RPBE//rev-vdW-DF2 gives the dissociation of adsorbed HCN into adsorbed CN and H on Ru(101̄5) (remark: not checked against measurements) a ΔE_rxn (species adsorbed separately) of -0.46 eV. RPBE//rev-vdW-DF2 predicts that the surface step CH₃NCH* + O* → CH₃NC* + OH* on the (111) face of molybdenum (remark: not checked against measurements) has a ΔE_rxn (species adsorbed separately) of -0.02 eV. r2SCAN+rVV10//rev-vdW-DF2 predicts that the dissociation of adsorbed OOH into adsorbed O₂ and H on Ir(111) (remark: not checked against measurements) has a ΔE_rxn (species adsorbed separately) of -0.55 eV. RPBE//rev-vdW-DF2 gives the reaction Al(CH3CH(CH2)CH3)F* → AlF* + CH3CH(CH2)CH3* on Al-terminated Al3Ta(110) (remark: this method puts whole depositions too far uphill) a ΔE_rxn (species adsorbed separately) of 0.60 eV. ωB97M-V//r2SCAN+rVV10 predicts that the reaction [C8H11O2Si]* + Ru(tmm)(CO)3 → [C8H11O2Si]Ru(tmm)(CO)2* + CO (Ru(tmm)(CO)3 = tricarbonyl(trimethylenemethane)ruthenium) at a full inhibitor layer of trimethoxy(phenyl)silane (bound by SiPh(OMe)3 + H* → SiC8H11O2* + CH4O; 2.1 per nm²), less one molecule per cell, on amorphous SiO2 with 4.1 OH per nm² (1.45 nm² cell) (remark: not checked against measurements; one patch of a glass that a learned potential made; the reference layer relaxed to a lower form; the separated products may be too high; the slab has a lower form) has a reaction energy between isolated reactants and isolated products of 0.96 eV. r2SCAN on r2SCAN+rVV10 geometries gives the reaction Si-N + H2O → Si-OH + H-N of one molecule with one Si-N bond in amorphous SiOCN with 11% H (modelled as Si40O40N18C10H14) (at one 1.73 Å bond picked as typical, with the attacked Si bonded to 2 O, 1 N and 1 C, and the leaving N to 3 Si at angles of 116° and 118° to the bond) (remark: the same calculation in r2SCAN+rVV10 missed its lab check on reaction energies; the glass is a bond-switching model; the attacked bond doesn't fully break) an overall reaction energy from the free gas molecule and guest-free glass to the product (negative if downhill) of 1.06 eV. optB88-vdW//rev-vdW-DF2 gives the surface step OCHC(O)O* + O* → OC(O)CO* + OH* on the (111) face of copper (remark: not checked against measurements) a ΔE_rxn (species adsorbed separately) of 0.15 eV. ωB97M-V//r2SCAN+rVV10 gives the etch step (*Si)SiF3 + F2(g) → *SiF + SiF4(g) (F2 breaking the last Si-Si back bond; once the site has reacted with 2 HF) on Si(111) whose top-layer Si atoms each carry one H (simulation cell with a 1.15 nm² cross-section parallel to the surface) (remark: not checked against measurements) a ΔE (separated reactants → separated products) of -8.16 eV. rev-vdW-DF2//r2SCAN+rVV10 gives the etch step *RhBr + *Br → RhBr2(g) (the Rh is an adatom, and takes Br from the terrace) on Rh(111) at a terrace loading of 4.0 Br/nm² (simulation cell with a 0.99 nm² cross-section parallel to the surface) (remark: not checked against measurements; another form of the site takes a further ligand with no barrier; its electronic state is in doubt; r2SCAN+rVV10's magnetism here may be an artefact; the open-shell product is less sure) an overall reaction energy to the desorbed products of 4.09 eV. rev-vdW-DF2//r2SCAN+rVV10 gives the reaction [C2H3O2]* + MoOCl4 → Cl* + [C2H3O2]MoOCl3* at a full inhibitor layer of acetic acid (bound by AcOH → C2H3O2* + ½ H2; 5.6 per nm²) on clean (100) surface of TiN (cell footprint 1.78 nm²) (remark: not checked against measurements) a ΔE_r for forming the adsorbed products from the non-interacting reactants of -1.16 eV. rev-vdW-DF2 gives the reaction CH2C(CH)OH* → CH2C(CH)O* + H* on Ni(111) (remark: not checked against measurements) a ΔE_rxn (species adsorbed separately) of 0.10 eV. RPBE//rev-vdW-DF2 predicts that SiCl₂(CH₃)₂(a) → SiCl₂CH₃(a) + CH₃(a) on the tungsten (110) surface (remark: not checked against measurements) has a ΔE_rxn (species adsorbed separately) of -1.21 eV.